First-principles data

With HSE, we obtain for interstitial Al in zinc-blende CdTe [F-43m] a r_min(Al–Te), charge state q = +3 of 2.64 Å.